Computed values

With hybrid DFT (HSE06), we obtain for IrSbTe in Pmn21 an atomic volume of 22.8 A^3/atom.

With DFT (PBEsol), we obtain for ordered Hf0.5Ti0.5SnC2 in P3m1 (biaxially strained by -2% in the (11-20) plane) an atomic volume of 14.8 A^3/atom.

With OFR2, we obtain for Hf2RhAl3 in R-3m an atomic volume of 16.4 A^3/atom.

With hybrid DFT (HSE06), we obtain for YTiNi4Ga2 in P-6m2 an atomic volume of 14.6 A^3/atom.